Simulation summary

aqueous [Ir(NH3)4(H2O)2]³⁺, octahedral, singlet by B3LYP-D4/C-PCM with no outer waters -> shortest bond length from Ir to ammonia 2.062 Å, longest bond length from Ir to ammonia 2.099 Å, Ir–OH2 bond length 2.122 angstrom